First-principles data

compound & space group & system & method & remark & result \\
\hline
electron-impact fragmentation of IrOBr gas into the cation IrBr⁺ and the atomic anion O⁻ & - & - & B2GP-PLYP-D3(BJ)//ωB97X-D3(BJ) & not checked against measurements & thermochemical onset at 0 K 12.94 eV \\
initially bare Al(110), after adsorbing 4.4 Br per nm² & - & removal of one surface atom as AlBr3(g), 0.90 nm² cell & r2SCAN+rVV10 & not checked against measurements; an upper bound & removal energy at the easiest site found, with any ligands taken from the surface 2.02 eV \\
a-InGaZnO$_{4}$ at a surface coverage of 6.9 OH/nm² & - & reaction O-H* + SiCl4 → O-SiCl3* + HCl (first ligand exchange), cell area 1.16 nm² & HSE06-D3(BJ)//r2SCAN+rVV10 & r2SCAN+rVV10 missed its lab check on barriers; a higher saddle may lie on the way; one patch of a glass that a learned potential made & E$_{a}$ (from the adsorbed state) 0.48 eV; transition-state energy relative to the separated reactants -0.74 eV; reverse activation energy relative to the adsorbed products 0.63 eV; overall barrier for reaction and desorption, taken as the largest uphill energy difference from any earlier to any later state 0.48 eV \\
gaseous LaHEt2 & - & name: diethylhydridolanthanum & B2GP-PLYP-D3(BJ)//ωB97X-D3(BJ) & not checked against measurements & ionization energy without geometry relaxation 7.78 eV; IE_ad (rearranged cation structure) 6.84 eV; vertical electron affinity (VEA) 0.12 eV; electron affinity (adiabatic) 0.41 eV; vertical electron detachment energy of the anion 0.58 eV \\
amorphous SiO$_{2}$ network & - & one CH4 molecule, lowest-energy interstitial site of one cell, centre 3.01 Å from the nearest pristine host atom, shortest contact with the host H···O 2.68 Å & rev-vdW-DF2 on r2SCAN+rVV10 geometries & not checked against measurements; a learned potential made the glass & solution energy (relative to the free gas, negative if bound) -0.22 eV \\
one Au atom on free-standing graphene with a four-atom hole (one C and its three neighbours) & - & - & r2SCAN+rVV10 & not checked against measurements; the atom falls into the opening, which then holds it; a hop in from further out wasn't calculated; leaving the opening costs more & barrier to cross the sheet from its landing position 0.00 eV \\
gas-phase dissociation Hf(NH2)(NMe2) → Hf(NMe2) + NH2 & - & - & r2SCAN-D4//ωB97X-D3(BJ) & not checked against measurements & 0 K bond dissociation energy 4.17 eV \\
SiO$_{2}$ on the (001) surface of Si$_{0.75}$Ge$_{0.25}$ constrained in plane to the silicon lattice & - & O atom (bonded to 2 Si at 1.57 to 1.74 Å with an angle of 152°; 3.2 Å from the defect's centre; 2.2 Å into the amorphous SiO2 from the interface) at interstitial H (charge -1; 4.3 Å into the amorphous SiO2 from the interface) in a stack & PBEsol ΔSCF on HSE06 geometries & atoms' shifts narrowly missed their lab check; one small model of the interface; the alloy is an ordered stand-in & XPS binding-energy shift of O 1s from the same atom's defect-free value -2.06 eV; initial-state term of ΔE$_{B}$(O 1s) relative to the same atom in the defect-free model -1.84 eV; final-state (screening) contribution to the O 1s binding energy shift relative to the same atom in the defect-free structure -0.22 eV \\
cubic Laves phase Al$_{2}$Y & - & - & RPBE & not checked against measurements & Drude plasma frequency squared, (ħω_p,D)² 12.8 eV² \\
surface step MoOCl$_{4}$* + H* ⟶ MoOCl$_{3}$* + HCl* on Mo$_{5}$Si$_{3}$(110) terminated by Si & - & - & r2SCAN+rVV10//rev-vdW-DF2 & this method puts whole depositions too far uphill; a bond is so stretched that an adsorbate may be little more than its pieces & ΔE of reaction with adsorbates at infinite separation 0.84 eV \\
β-phase Si$_{3}$N$_{4}$(0001) with mixed surface termination, 6.0 NH$_{2}$ plus 6.0 NH per nm² & - & etch step (*N)2(*NH)Si(NH2) + HF(g) → (*N)(*NH)SiF(NH2) + *NH (HF breaking the Si-N back bond (to *N)), 1.50 nm² supercell & ωB97M-V//r2SCAN+rVV10 & not checked against measurements & adsorption energy of the reactant in the initial state, negative when bound -0.68 eV \\
N dangling bond bonded to three Ga, close to the interface of SiO$_{2}$ on polar GaN faces & - & 0.8 Å into the GaN from interface 2, the N face, (000-1), of GaN against SiO2, total charge 0, reaction: N• + H2 → N-H + H & r2SCAN+rVV10 & one path at one site in one model; not checked against measurements & reaction energy ΔE$_{r}$ (E$_{FS}$ − E$_{IS}$) -0.35 eV \\
wurtzite GaN with In on 4.17% of the cation sites & - & stress-free, one quasi-random Ga46In2N48 cell & DFT (LDA) & not checked against measurements & unit-cell edge length a 3.167 Å; lattice parameter c 5.162 Å \\
Ce-doped monoclinic Hf$_{0.5}$Zr$_{0.5}$O$_{2}$ (P21/c) with 12.5% of cation sites substituted & - & σ = 0, single SQS configuration, Hf$_{14}$Zr$_{14}$Ce$_{4}$O$_{64}$ & r2SCAN+rVV10 & not checked against measurements & Hill average of the bulk modulus, K$_{H}$ 151 GPa; polycrystalline shear modulus in the Hill approximation 80 GPa \\
TiN(111), with a full layer of F in the places of the next N & - & - & r2SCAN+rVV10 & an idealized termination & ε$_{d}$ − E$_{F}$ of surface-layer Ti 0.63 eV \\
Si(110) with every top Si atom bearing a single H & - & etch step (*Si)(*SiH)2SiCl + Cl(g) → (*SiH)2SiCl2 + *Si• (Cl• breaking the Si-Si back bond), 1.25 nm² supercell & HSE06-D3(BJ)//r2SCAN+rVV10 & not checked against measurements; without the halogen atom's spin-orbit coupling & reaction energy with the separated reactants as the zero of energy -1.66 eV \\
slab model of the tetragonal Hf$_{0.5}$Zr$_{0.5}$O$_{2}$ (001) surface (P42/nmc, free-standing, 6 cation layers) & - & indexed with a = 3.6 Å, b = 3.6 Å, c = 5.2 Å, alternating Hf/Zr layers, coverage of 1 NH$_{3}$ per 26 Å² surface cell on each side & PBEsol on r2SCAN+rVV10 geometries & not checked against measurements; the film left that phase as it relaxed, and what it became depends on the search & surface excess energy per unit area relative to the parent crystal and gaseous NH$_{3}$ at 0 K, averaged over both sides 0.440 J/m²; total energy referenced to the bulk monoclinic (P21/c) crystal and isolated NH$_{3}$ molecules at T = 0 K 224.0 meV per cation; energy of adsorption on the initially bare film, per NH$_{3}$ (negative when energetically favoured) -1.527 eV \\
the reaction Me-amd* + H2O2* → HMe-amd* + OOH* on Cu(111) & - & HMe-amd: N,N'-dimethylacetamidine, Me-amd: N,N'-dimethylacetamidinate & harmonic transition-state theory on rev-vdW-DF2 & this method missed its lab check on barriers & log10 of the reverse reaction rate per site in s⁻¹ at unit coverages and 300 °C 11.9 \\
bare C54-phase TiSi$_{2}$(001) & - & B atom (bonded to 3 Cl, and to Si of the surface) of intact adsorbed BCl3, 0.64 nm⁻² coverage & r2SCAN ΔSCF on r2SCAN+rVV10 geometries & its lab check passed, but had no case like this; the thin slab distorts; the surface is metastable, as it has a lower form & B 1s binding energy (referenced to the Fermi level, calibrated to one measured line) 191.53 eV \\
gas-phase ion-pair formation e⁻ + PH2Et → PHEt⁺ (rearranged) + H⁻ + e⁻ & - & - & B2GP-PLYP-D3(BJ)//ωB97X-D3(BJ) & not checked against measurements & thermochemical onset at 0 K 10.81 eV \\
[Co(C$_{3}$H$_{4}$N$_{2}$)$_{2}$(H$_{2}$O)$_{4}$]²⁺(aq) & - & octahedral, quartet, ligand bound by 2 ring N, protonated at ring N ×2; ligand, in any protonation state: imidazole & ωB97M-V/SMD//B3LYP-D4 with no outer waters & - & highest occupied orbital eigenvalue ε$_{H}$ -9.269 eV; LUMO energy level (E$_{LUMO}$, potentially a diffuse state) 0.493 eV; solvation energy ΔE$_{solv}$ in implicit solvent -753.0 kJ/mol; dipole moment relative to the centre of mass 8.17 D \\
Ge(001) 2×1 surface without co-adsorbates & - & reaction SiH2* → Si* + H2(g) (elimination from an adsorbed fragment; the group's H leaves with one of its own H atoms) bridging neighbouring atoms of two dimers in one row (Ge and Ge), 2.56 nm² supercell & r2SCAN+rVV10 & not checked against measurements & activation energy 1.92 eV; reverse activation energy from the adsorbed products 0.82 eV \\
Σ7 (321)[-111] symmetric tilt grain boundary in CsCl-type RhAl & - & - & DFT-r2SCAN & - & closest Al-Al approach 2.78 Å; min. Al-Rh interatomic distance, d$_{min}$ 2.42 Å; closest Rh-Rh approach 2.84 Å \\
amorphous Al2O3 with 7.2 OH per nm² & - & Ti atom (bonded to 4 Br, and to 2 O of the surface) of intact adsorbed TiBr4, coverage 0.90 per nm² & PBEsol ΔSCF on r2SCAN+rVV10 geometries & not checked against measurements; one small patch, and a learned potential made the glass; the surface is metastable, as it has a lower form; partly dissociated, with a bond stretched by over 18%; a bond of the surface opens; less sure, as electrons probably drifted into a level that the hole pulls down; less sure for a transition metal in a compound & Ti 2p3/2 binding energy shift relative to Ti bonded to 4 Br in gas-phase TiBr$_{4}$ -1.57 eV \\
monoclinic HfO$_{2}$ & - & aluminum atom occupying a hafnium lattice site, charge -1, C1 symmetry, atom: the defect's Al, with 6 O as neighbours & HSE06 at r2SCAN's lattice & - & largest wavenumber from the one-atom partial Hessian (rest of the lattice frozen) 400 cm-1 \\
reaction Al(dmap)Cl* → AlCl* + dmap* on Al-terminated θ-CuAl2(001) & - & dmap: 1-dimethylamino-2-propoxide & rev-vdW-DF2 & this method puts whole depositions too far uphill & ΔE of reaction with adsorbates at infinite separation 0.41 eV \\
gas-phase ion-pair formation e⁻ + tBuNHNH2 → (CH3)2CNHNH2⁺ + CH3⁻ + e⁻ & - & parent molecule: tert-butylhydrazine & B2GP-PLYP-D3(BJ)//ωB97X-D3(BJ) & not checked against measurements & thermochemical onset at 0 K 8.45 eV \\
dissociative electron ionisation of an isolated RuO$_{3}$F molecule into RuO$_{2}$F⁺, atomic oxygen and 2 outgoing electrons & - & - & PBE0-D3(BJ)//ωB97X-D3(BJ) & not checked against measurements; the double hybrid and the other functionals disagree; a ground state's spin is unsure & thermochemical onset at 0 K 14.00 eV \\
Ge–H bond rupture by F⁻(aq) in the Ge model cluster GeH(GeH$_{3}$)F–H & - & 3 extra explicit H2O, [etchant] = 1 M, associative pathway & LC-ωPBE-D3(BJ)/SMD//B3LYP-D4 & this method missed its lab check; a lower path may exist; ωB97M-V's barriers for Ge and SiGe are far above those from measured etch rates & Gibbs free energy barrier at 25 °C (largest rise from the reactants or any preceding minimum) 171.0 kJ/mol; lg(k/s⁻¹) per bond from Eyring theory at 25 °C and c(etchant) = 1 mol/L -17.2 \\
isolated neutral In–Ir diatomic system & - & lowest-lying state found, measured from the free-atom dissociation limit & scalar-relativistic ωB97M-V & not checked against measurements; lacks spin-orbit coupling, which matters here & energy relative to the separated atoms at R = 1.8 Å 6.926 eV; energy relative to the separated atoms at R = 2 Å 0.818 eV; energy relative to the separated atoms at R = 2.2 Å -1.497 eV; energy relative to the separated atoms at R = 2.4 Å -2.273 eV \\
Ni$_{2}$Ge & P6$_{3}$/mmc & after r2SCAN structural relaxation & LAK & the lattice has imaginary phonons at 295 K in one or more functionals & a-axis ρ₀λ figure of merit in the constant-mean-free-path approximation 7.80 ×10⁻¹⁶ Ω m²; resistivity–mean free path product for transport along c, constant-λ approximation 10.5 ×10⁻¹⁶ Ω m²; product of bulk resistivity and electron mean free path ρ$_{0λ}$ (constant λ, conductivity averaged over directions) 8.54 ×10⁻¹⁶ Ω m² \\
Al$_{3}$Nb & I4/mmm & niobium on the aluminum site, 2b sublattice of Al, Strukturbericht D0_22 & RPBE + dilute-defect thermodynamics & not checked against measurements & low-temperature effective formation energy at exact stoichiometry 1.63 eV \\